Calculated properties

NaAgI$_2$ [P3m1] by r²SCAN → formation energy per atom -0.86 eV per atom
SrZnAsP [Imm2] by HSE06 with spin-orbit coupling → HSE06+SOC band gap 0.30 eV, spin splitting at the top of the valence band with the HSE06 hybrid functional 0.000 meV, spin splitting at the bottom of the conduction band with the HSE06 hybrid functional 139 meV, valence-band-edge valley splitting calculated with HSE06 0.000 meV, difference between the minimum direct gap and the fundamental gap (HSE06+SOC) 0.16 eV
Li4IrPdPt2 [P-6m2] by r²SCAN+rVV10 → transport spin polarization (negative if minority spins dominate) 0.0 %, √⟨v_F²⟩ 7.61 10⁵ m/s, smallest principal plasma frequency 1.13 eV, resistivity scaling figure of merit ρ$_0$ × λ 10.0 10⁻¹⁶ Ω m², ρλ along the best axis 6.8 10⁻¹⁶ Ω m², resistivity scaling figure of merit ρ$_0$ × λ (worst axis) 144.7 10⁻¹⁶ Ω m²
Cr2O3 [R-3c] by r²SCAN+U → mass density 5.20 g/cm3, signed distance to the hull of all other phases (positive above) -171 meV per atom; vs experimental value: density = 5.21 g/cm³ (specific gravity)
KIO3 [P1] by r²SCAN → static dielectric constant κ 7.5; vs experimental value: KIO3 (monoclinic, P21/m): static permittivity = 16.9 (at 2 MHz)
černýite (copper cadmium tin sulfide) by HSE → calculated minimum direct band gap 1.07 eV, bandgap calculated with spin–orbit coupling (SOC) 1.06 eV; vs experimental value: band gap = 1.39 eV (tetragonal), band gap = 1.41 eV
lead magnesium tungstate (Pb$_2$MgWO$_6$) [Fm$\bar{3}$m] by a calculation of effective masses (r²SCAN on HSE06's structure, without spin-orbit coupling) → effective hole mass m$_h$* along the direction of smallest mass 0.53 m_e, maximum eigenvalue of the hole effective-mass tensor 0.53 m_e, VB1–VB2 splitting at the VBM 0.21 eV, closest approach in energy of the next band to the lowest conduction band in the vicinity of the CBM 0.00 eV, minimum energy spacing between the highest and second-highest valence bands near the band edge 0.12 eV, larger of mean m$_e$* and mean m$_h$* at the r²SCAN level 1.23 m_e
Y2CrO6 [C2/c] by HSE → calculated E$_{gap}$ 3.14 eV
BaPbSn [P3m1] by PBEsol, fully quasi-harmonic → average linear CTE at room temperature from full quasi-harmonic PBEsol calculations 16.5 ppm/°C
Ca$_2$PdPt$_2$ [Immm] by GGA-PBEsol → volume 20.4 A^3/atom
CaPt$_3$As [P4/nmm] by r²SCAN → mass density 12.57 g/cm3, signed distance to the hull of all other phases (positive above) 18 meV per atom, cohesive energy per atom 5.20 eV per atom, electronic density of states at the Fermi level N(E$_F$) 0.56 per eV per atom
copper tantalum telluride (Cu$_3$TaTe$_4$) [P$\bar{4}$3m] by r²SCAN → high-frequency dielectric constant 8.44, lowest zone-centre optical mode frequency 65 cm^-1, wavenumber of the highest vibrational mode at the Brillouin zone center with TO–LO splitting 226 cm^-1, polar coupling factor 1/ε(∞) − 1/ε(0) 0.0044
Hf$_3$Mo$_3$BAs$_2$ [P$\bar{6}$2m] by r²SCAN → volume 15.9 A^3/atom
Sr2Mg7P [P-3], wavelength: 850, thickness: 10 by r²SCAN, for the best-conducting or the mean polarisation (remark: above a zero of ε1 at 0.54 eV that is too damped to count) → lowest plasmon energy (best-conducting or mean polarization) 10.74 eV
Pd$_2$Cd$_5$Ga [I4/mcm] by r²SCAN → total magnetic moment per atom 0.00 μ_B/atom
Na$_4$SnSe$_4$ [P$\bar{4}$2$_1$c] by r²SCAN+rVV10 → mass density 3.68 g/cm3, signed distance to the hull of all other phases (positive above) -32 meV per atom, cohesive energy per atom 3.17 eV per atom; vs experimental value: Na4SnSe4 (tetragonal): density = 3.61 g/cm³ (single crystal, calculated from X-ray cell)
Rb$_2$KAlF$_6$ [Fm$\bar{3}$m] by r²SCAN → mass density 3.59 g/cm3, signed distance to the hull of all other phases (positive above) -19 meV per atom, cohesive energy per atom 4.57 eV per atom; vs experimental value: density = 3.554 g/cm³ (elpasolite, single crystal, 293 K, X-ray density, single-crystal X-ray diffraction)
AgInGeSe$_4$ [I$\bar{4}$] by at 0 K, r²SCAN+rVV10 → maximum clamped Pockels coefficient r^S 6.55 pm/V, highest clamped EO figure of merit n³r 144.9 pm/V, clamped n³r/ε in the optimal direction (ε parallel to the applied field) 13.64 pm/V
KGeIF$_2$ [P2$_1$/m] by r²SCAN+rVV10 → mass density 3.53 g/cm3, signed distance to the hull of all other phases (positive above) 82 meV per atom, cohesive energy per atom 3.68 eV per atom
Cs$_2$GeSbAs [P$\bar{1}$] by r²SCAN+rVV10 → calculated E$_{gap}$ 0.82 eV
BC [F$\bar{4}$3m] by r²SCAN → mass density 2.80 g/cm3, signed distance to the hull of all other phases (positive above) 565 meV per atom, cohesive energy per atom 6.42 eV per atom, electronic density of states at the Fermi level N(E$_F$) 0.35 per eV per atom
Rb$_3$Nb$_3$O$_6$(BO$_3$)$_2$ [P31m] by PBEsol, for one domain at 0 K → magnitude of d$_{33}$ along [001] 42.1 pC/N
SrTlGe [P3m1] by r²SCAN → formation energy per atom -0.43 eV per atom
K2NiF4-type K$_2$MgF$_4$ by optB86b-vdW → formation energy per atom -3.30 eV per atom